Pt<sub>8</sub>Ni (space group I4/mmm) by PBEsol => lowest optical phonon at the zone centre (negative if imaginary) 96.26 cm⁻¹
CsRbSnI<sub>6</sub> (space group F-43m), iron substitutional on tin, 1 out of 4 by TPSSh (remark: doubtful: the result may have an error that comes from the set-up or the analysis) => theoretical widest gap near the Fermi level 0.463 eV
HfZr2TiS8 (space group P2), sheet, 1 layer by r2SCAN+D3(BJ) => ionization energy 6.6 eV
La<sub>4</sub>CSe<sub>3</sub> (space group P2/c), neutral missing lanthanum atom (next to 2 C and 4 Se), periodic cell with 32 atoms by HSE06 => density of states within about 0.4 eV of the Fermi level 0.258 states/eV per atom
AuGaBrI<sub>3</sub> (space group P1), 2D slab, 2L by HSE06+D3(BJ) => theoretical band gap 2.8 eV
RbBeCl<sub>3</sub> (space group Cmc2<sub>1</sub>), neutral missing beryllium atom, periodic cell with 30 atoms by CAM-B3LYP => theoretical widest gap near the Fermi level 6.772 eV, theoretical gap between filled and empty levels 6.772 eV
Cs4RuO4 (space group I4/m), (100) surface, 4.3 Å film by r2SCAN+D3(BJ) (remark: not the ground state) => net magnetic moment 0.2 μB/atom
Sc<sub>2</sub>Ni<sub>6</sub>B (space group Fm-3m), (111) face, 17.3 Å thick layer by HSE06 => work function 4.4 eV
InAl4P4As (space group Imm2), (100) surface, 7.9 Å film by HSE06 => theoretical band gap 1.9 eV
Ag<sub>3</sub>Cu<sub>2</sub>Al<sub>2</sub> (space group R3m) by PBEsol => lowest optical phonon at the zone centre (negative if imaginary) 40.78 cm⁻¹
Mg<sub>2</sub>AuIn (space group P4/mmm), germanium substitutional on indium, 1 out of 8 by HSE06 (remark: doubtful: it includes the strain energy of another functional's geometry) => substitution energy 0.3 eV
EuHfS<sub>3</sub> (space group Pnma), (100) face, 14.1 Å thick layer by HSE06 (remark: doubtful) => electron affinity 4.2 eV
Ti<sub>6</sub>PtAu (space group Pm-3), neutral missing titanium atom, vs. pure elements, 32 atoms/cell by HSE06 (remark: doubtful: it includes the strain energy of another functional's geometry) => formation energy 2.6 eV
Co<sub>4</sub>Se<sub>4</sub>BrCl<sub>3</sub> (space group P1) by rVV10 (remark: doubtful: it relaxed to a cell whose proportions differ from the given one's by over 8%) => mean electron effective mass 0.65 m_e
V<sub>9</sub>Te<sub>5</sub>Se<sub>3</sub> (space group P1) by r2SCAN (remark: doubtful: it includes the strain energy of another functional's geometry) => formation energy -0.5 eV/atom
Cu2SnS3 (space group Cmc21), (110) surface, 11.4 Å film by PBEsol+D3(BJ) (remark: doubtful: it includes the strain energy of another functional's geometry) => surface energy 0.8 J/m2